Calculated properties

| crystal | space group | system | experiment | functional | remark | result |
|---|---|---|---|---|---|---|
| MnAl | Pm-3m | +2% biaxial strain in the (111) plane, other dimensions held | unstrained MnAl (τ, P4/mmm): ordered moment 1.94 μB (for Mn) | TPSS | - | density of electronic states g(E) within roughly 0.2 eV on either side of the Fermi level 0.648 states/eV per atom; Fermi velocity averaged over the Fermi surface 4.567 10⁵ m/s; degree of spin polarisation around EF -46.69 %; maximum spin magnetic moment on a single atom 3.218 Bohr magnetons |
| orthorhombic La₂Co₂NiPtAs₄ | C222 | - | - | HSE06 | doubtful | V/N 18.4 Å³ per atom |
| rhombohedral MgVI₄ | R-3m | - | - | r2SCAN+D3(BJ) | - | lowest optical-branch frequency at the BZ center (negative for an imaginary mode) 17.28 1/cm |
| rhombohedral HgCd₄SSe₄ | R3m | fixed HgZn₄SSe₄ cell | - | HSE12s | - | computed minimum vertical band gap 1.352 eV |
| hexagonal Pt₃Al | P-6m2 | fixed Au₃Al cell | - | r²SCAN | - | average nearest-neighbor distance 2.674 Å; average distance from the Pt site to its 12 nearest neighbors 2.939 Å |
| Mg6ZnO7 | R-3m | at 4 GPa | - | PBEsol | - | lowest optical-branch frequency at the BZ center (negative for an imaginary mode) 95.90 1/cm; average lattice thermal conductivity at 300 K 19.45 W m⁻¹ K⁻¹; phonon thermal conductivity perpendicular to the c-axis at 300 K 23.37 W m⁻¹ K⁻¹; c-axis lattice thermal conductivity at 300 K 11.61 W m⁻¹ K⁻¹; average lattice thermal conductivity of the isotopically pure crystal at 300 K 20.87 W m⁻¹ K⁻¹ |
| rhombohedral InAl₄P₅ | R3m | 1.5 GPa | - | HSE06 | - | V/N 21.1 Å³ per atom |
| tetragonal MgNi₂Ga | P4/mmm | - | - | HSE06 | - | lowest optical-branch frequency at the BZ center (negative for an imaginary mode) 155.4 1/cm |